| Formula | System | Functional | Remark | log10 θeq of the intact molecule at 250 °C, neglecting reactions |
|---|---|---|---|---|
| amorphous SiO2 with 4.1 OH per nm² | bis(ethylcyclopentadienyl)ruthenium adsorbed on a full inhibitor layer of pivalic acid (bound by tBuCOOH + OH* → C5H9O2* + H2O; 2.8 per nm²), less one molecule per cell,, 1.45 nm² cell, gas at 10 Pa | transition-state theory on HSE06-D3(BJ)//r²SCAN+rVV10 | not checked against measurements; one patch of a glass that a learned potential made; the slab has a lower form; with estimated vibrations | -5.4 |
| amorphous Al2O3 with 7.2 OH per nm², carrying the product of O-H* + WCl5 → O-WCl4* + HCl | H2 adsorbed, 1.11 nm² cell, gas at 10 Pa | transition-state theory on r²SCAN+rVV10 | not checked against measurements; one patch of a glass that a learned potential made; the precursor's own reaction is doubtful; the slab has a lower form | -9.8 |
| amorphous Si3N4 with 4.3 NH2 and 4.3 NH per nm² | tetrakis(dimethylamido)hafnium adsorbed on a full inhibitor layer of trichloro(propyl)silane (bound by Si(nPr)Cl3 + H* → SiC3H7Cl2* + HCl; 2.6 per nm²), 1.16 nm² cell, gas at 10 Pa | transition-state theory on ωB97M-V//r²SCAN+rVV10 | not checked against measurements; one patch of a glass that a learned potential made; the slab has a lower form; with estimated vibrations | -7.1 |
| bare W(110) surface | FC6H4NH2 adsorbed, 1.13 nm² cell, gas at 10 Pa | transition-state theory on rev-vdW-DF2//r²SCAN+rVV10 | this method missed its lab check on desorption | 0.0 |